1. ScFe2Pt9 (P4/mmm, #123), neutral Pt vacancy (site 3 of 4), 24-atom simulation cell: r2SCAN (remark: not the ground state) mean outward NN displacement Δr around the defect -0.043 Å, maximum displacement of a host atom from its unrelaxed position 0.074 Å